Computed values

| compound | system | method | remark | ΔE_seg (reference: solute at its most stable site in bulk Cu, negative = favourable) [eV] |
|---|---|---|---|---|
| interstitial hydrogen impurity in an asymmetric Σ75 coincidence boundary of fcc copper, (3 -4 0)/(2 -11 10), 52.2° | position 18 in the MLIP stability order of 151 sites (most stable = 1), coverage of 1.04 solute atoms per nm² | DFT (r2SCAN) | not checked against measurements; may depend on the cell's size | -0.13 |